Simulation summary

DFT (r2SCAN) gives Sc6AgTe2 (P-62m) a density of states within about 0.4 eV of the Fermi level of 0.987 states/eV per atom.
DFT (r2SCAN) gives tetragonal Pd1 Sc3 Sn2 (P4/mmm) an elastic constant C33 of 127.5 GPa, an elastic constant C44 of 31.43 GPa, a Poisson's ratio (Hill average) of 0.354, a longitudinal speed of sound in a polycrystal of 4.400 km/s, a transverse speed of sound in a polycrystal of 2.089 km/s and an elastic Debye temperature of 253.2 K.
DFT (r2SCAN) gives trigonal As2 Ca1 Cu2 (P3̄m1) an energy of formation of -0.52 eV/atom.
DFT-LDA predicts that Na_Mg (q = 0) in tetragonal K1 Mg2 Na1 P2 (P4mm) (calculated in a cell of 24 atoms) (remark: doubtful: the moment doesn't fit the electron count, so bands are partly filled on this k-mesh) has a net spin moment of the cell of 0.839 μB and a largest spin moment on one atom of 0.079 μB.
DFT (PBEsol) predicts that tetragonal Pd1 Sn4 (P4/nbm) has a density of states within about 0.2 eV of the Fermi level of 0.441 states/eV per atom.
DFT (PBEsol) gives the (101̄0) facet of hexagonal Ni1 Si1 Ta1 (P6̄2m) (slab thickness = 5.3 Å) a surface energy of 3.08 J/m2.
DFT (PBEsol) predicts that V_Ca (q = 0) in tetragonal Al4 Ca3 Pd4 (I4̄2m) (33 atoms per supercell, pure elements as reference) has a defect formation energy of 2.71 eV.
DFT (r2SCAN) gives Sn_Se (q = 0) (next to 1 In and 5 Sn) in tetragonal In1 Se4 Sn3 (P4/mmm) (calculated in a cell of 32 atoms) a mean outward shift of the defect site's first shell of neighbours of -0.004 Å and a largest shift of a host atom of 0.185 Å.
DFT-LDA predicts that the (112̄0) facet of trigonal Al3 As2 Ga1 P2 (P3m1) (slab thickness = 5.9 Å) has an ionization energy of 5.66 eV.
r2SCAN+D3(BJ) gives Fᵢ (q = 0) in monoclinic Mg5 O6 V1 (C2/m) (calculated in a cell of 36 atoms) a calculated widest gap near the Fermi level of 1.849 eV and a calculated gap between filled and empty levels of 0.233 eV.
hybrid DFT (HSE06) predicts that the (010) facet of orthorhombic Ge1 O8 Si1 Sn2 (Imm2) (slab thickness = 9.7 Å) has a calculated band gap of 2.78 eV.
hybrid DFT (HSE06) gives the (010) facet of monoclinic Al2 Ca1 O4 (P2₁/m) (slab thickness = 5.7 Å) an ionization energy of 6.37 eV.